Calculated properties

Formula & Space group & Theory & Result \\
\hline
Sr2C6P & P-6m2 & r2SCAN+rVV10 & magnetic moment 0.00 μB per atom \\
Os2HfAl & Fm-3m & r²SCAN & r2SCAN resistivity of a square wire of width 8 nm at 300 K 29.3 μΩ-cm \\